Calculated properties

Q: What does r2SCAN give for CoSb2-type rhodium diphosphide (at 600 K)?
A: The 50% thermal conductivity accumulation frequency is 98 cm-1 and the 90% thermal conductivity accumulation frequency is 191 cm-1.

Q: What does r2SCAN+U give for La3YFe4O12 (Pm, no. 6) (at 300 K)?
A: The 50% thermal conductivity accumulation frequency is 55 cm-1 and the 90% thermal conductivity accumulation frequency is 193 cm-1.

Q: What does r2SCAN+rVV10 give for Rb2PtSe2 (Immm, no. 71) (at 300 K)?
A: The 50% thermal conductivity accumulation frequency is 41 cm-1 and the 90% thermal conductivity accumulation frequency is 93 cm-1.

Q: What does r2SCAN+U give for FeIn2O4 (I41/amd) (at 600 K)?
A: The 50% thermal conductivity accumulation frequency is 51 cm-1 and the 90% thermal conductivity accumulation frequency is 154 cm-1.

Task: estimate the r2SCAN+U result for CoPtIrO6 (P-31c, no. 163) (at 600 K).
Answer: 50% thermal conductivity accumulation frequency 82 cm-1 and 90% thermal conductivity accumulation frequency 188 cm-1

Q: What does r2SCAN+rVV10 give for K4HgAs2 (R-3m, no. 166) (at 300 K)?
A: The 50% thermal conductivity accumulation frequency is 26 cm-1 and the 90% thermal conductivity accumulation frequency is 80 cm-1.

Task: estimate the r2SCAN+U result for Mn2VO6 (P42/mnm, no. 136) (at 600 K).
Answer: 50% thermal conductivity accumulation frequency 126 cm-1 and 90% thermal conductivity accumulation frequency 310 cm-1

Q: What does r2SCAN+rVV10 give for Ag3VSeS3 (R3m, no. 160) (at 300 K)?
A: The 50% thermal conductivity accumulation frequency is 19 cm-1 and the 90% thermal conductivity accumulation frequency is 48 cm-1.

Task: estimate the r2SCAN result for LaYO3 (lanthanum yttriate) (P21/m, no. 11) (at 300 K).
Answer: 50% thermal conductivity accumulation frequency 47 cm-1 and 90% thermal conductivity accumulation frequency 173 cm-1

Task: estimate the r2SCAN result for AgCuAl2O4 (P-6m2, no. 187) (at 600 K).
Answer: 50% thermal conductivity accumulation frequency 163 cm-1 and 90% thermal conductivity accumulation frequency 429 cm-1

Task: estimate the r2SCAN+rVV10 result for MgSiS3 (P21/m, no. 11) (at 600 K).
Answer: 50% thermal conductivity accumulation frequency 64 cm-1 and 90% thermal conductivity accumulation frequency 252 cm-1

Task: estimate the r2SCAN result for half-Heusler DyPdBi (at 600 K).
Answer: 50% thermal conductivity accumulation frequency 51 cm-1 and 90% thermal conductivity accumulation frequency 106 cm-1

Task: estimate the r2SCAN result for Sr2NdBiO6 (P21/c) (at 300 K).
Answer: 50% thermal conductivity accumulation frequency 48 cm-1 and 90% thermal conductivity accumulation frequency 162 cm-1

Task: estimate the r2SCAN result for LiYSiO4 (P21/c) (at 300 K).
Answer: 50% thermal conductivity accumulation frequency 75 cm-1 and 90% thermal conductivity accumulation frequency 166 cm-1

Task: estimate the r2SCAN result for Ba2SrSc2O6 (I4/mmm) (at 600 K).
Answer: 50% thermal conductivity accumulation frequency 71 cm-1 and 90% thermal conductivity accumulation frequency 362 cm-1

Task: estimate the r2SCAN result for orthorhombic manganese germanium nitride (at 600 K).
Answer: 50% thermal conductivity accumulation frequency 77 cm-1 and 90% thermal conductivity accumulation frequency 167 cm-1

Q: What does r2SCAN give for LiTaO2 (P63/mmc, no. 194) (at 600 K)?
A: The 50% thermal conductivity accumulation frequency is 156 cm-1 and the 90% thermal conductivity accumulation frequency is 232 cm-1.

Q: What does r2SCAN give for BaCrTeO6 (C2, no. 5) (at 600 K)?
A: The 50% thermal conductivity accumulation frequency is 58 cm-1 and the 90% thermal conductivity accumulation frequency is 239 cm-1.

Task: estimate the r2SCAN+rVV10 result for CsNdS2 (P63/mmc, no. 194) (at 600 K).
Answer: 50% thermal conductivity accumulation frequency 48 cm-1 and 90% thermal conductivity accumulation frequency 108 cm-1

Q: What does r2SCAN give for yavapaiite-type BaGe(PO4)2 (at 300 K)?
A: The 50% thermal conductivity accumulation frequency is 85 cm-1 and the 90% thermal conductivity accumulation frequency is 326 cm-1.

Q: What does r2SCAN give for KCrS2 (potassium chromium disulfide) (R-3m, no. 166) (at 600 K)?
A: The 50% thermal conductivity accumulation frequency is 95 cm-1 and the 90% thermal conductivity accumulation frequency is 215 cm-1.

Task: estimate the r2SCAN+U+rVV10 result for Mn5O9F (P1) (at 600 K).
Answer: 50% thermal conductivity accumulation frequency 96 cm-1 and 90% thermal conductivity accumulation frequency 243 cm-1

Q: What does r2SCAN give for SmZnPO (R-3m) (at 300 K)?
A: The 50% thermal conductivity accumulation frequency is 51 cm-1 and the 90% thermal conductivity accumulation frequency is 118 cm-1.

Q: What does r2SCAN give for hexagonal tantalum disilicide (at 300 K)?
A: The 50% thermal conductivity accumulation frequency is 72 cm-1 and the 90% thermal conductivity accumulation frequency is 134 cm-1.

Task: estimate the r2SCAN+U result for Fe(TeO3)F (P21/c, no. 14) (at 300 K).
Answer: 50% thermal conductivity accumulation frequency 50 cm-1 and 90% thermal conductivity accumulation frequency 175 cm-1

Task: estimate the r2SCAN result for Sr4Zr4O11 (P1, no. 1) (at 300 K).
Answer: 50% thermal conductivity accumulation frequency 53 cm-1 and 90% thermal conductivity accumulation frequency 269 cm-1

Q: What does r2SCAN+U give for CoB2O4 (C2/c) (at 600 K)?
A: The 50% thermal conductivity accumulation frequency is 128 cm-1 and the 90% thermal conductivity accumulation frequency is 673 cm-1.

Q: What does r2SCAN+rVV10 give for CoTaTe2 (P3m1, no. 156) (at 300 K)?
A: The 50% thermal conductivity accumulation frequency is 54 cm-1 and the 90% thermal conductivity accumulation frequency is 90 cm-1.

Q: What does r2SCAN+rVV10 give for W3MoTe6Se2 (P-6m2, no. 187) (at 600 K)?
A: The 50% thermal conductivity accumulation frequency is 50 cm-1 and the 90% thermal conductivity accumulation frequency is 96 cm-1.

Q: What does r2SCAN give for MnScGaS4 (Pnma) (at 600 K)?
A: The 50% thermal conductivity accumulation frequency is 43 cm-1 and the 90% thermal conductivity accumulation frequency is 126 cm-1.

Q: What does r2SCAN give for beta-tantalum oxide nitride (at 600 K)?
A: The 50% thermal conductivity accumulation frequency is 92 cm-1 and the 90% thermal conductivity accumulation frequency is 311 cm-1.

Q: What does r2SCAN+rVV10 give for P2Se (P21/m) (at 600 K)?
A: The 50% thermal conductivity accumulation frequency is 63 cm-1 and the 90% thermal conductivity accumulation frequency is 196 cm-1.